Simulation summary

Crystal & Symmetry & Functional & Result \\
\hline
PtAu2Zn & P4/mmm, #123 & r²SCAN & minimum Au–Au interatomic distance 2.80 Å; d_NN(Pt–Zn) 2.80 Å \\
Pd15Ga4Bi & P4/mmm, #123 & r²SCAN & d_NN(Pd–Ga) 2.71 Å; minimum Pd–Pd interatomic distance 2.73 Å; d_NN(Pd–Bi) 2.80 Å \\
BaAuSi & P-6m2, #187 & r²SCAN & d_NN(Au–Si) 2.50 Å; d_NN(Ba–Au) 3.54 Å \\
SiCH2Cl3 & P21/c & r²SCAN+rVV10 & d_NN(C–H) 1.10 Å; d_NN(Si–C) 1.85 Å; d_NN(Si–Cl) 2.04 Å \\
ScP3O9 & Cc & r²SCAN & d_NN(P–O) 1.48 Å; d_NN(Sc–O) 2.06 Å \\
PdPtSn2 & P21/m & r²SCAN & d_NN(Pt–Sn) 2.73 Å; d_NN(Pd–Sn) 2.77 Å \\
CaLaIr4Si4 & P4/mmm, #123 & r²SCAN & d_NN(Ir–Si) 2.39 Å; d_NN(Ca–Si) 3.16 Å; d_NN(La–Si) 3.21 Å \\
In4SnSe7 & Pmn21, #31 & r²SCAN+rVV10 & d_NN(In–Se) 2.52 Å; d_NN(Sn–Se) 2.76 Å \\
Zr3SnN & Cmcm, #63 & r²SCAN & d_NN(Zr–N) 2.28 Å; d_NN(Zr–Sn) 2.97 Å \\
ordered Ba0.5Sr0.5PdAl2 & Amm2, #38 & r²SCAN & d_NN(Pd–Al) 2.55 Å; d_NN(Ba–Pd) 3.15 Å; d_NN(Sr–Pd) 3.15 Å \\
Rb2SrGeCl6 & P21/c, #14 & r²SCAN+rVV10 & d_NN(Ge–Cl) 2.65 Å; d_NN(Sr–Cl) 2.84 Å; d_NN(Rb–Cl) 3.26 Å \\
Ba4Ca5 & I4/mmm, #139 & r²SCAN & minimum Ca–Ca interatomic distance 3.95 Å; d_NN(Ba–Ca) 4.03 Å \\